Calculated properties

CsNa₂H₂F (Immm) by DFT (PBEsol) → minimum optical phonon frequency ω_min at the Γ point (imaginary modes negative) 76.46 1/cm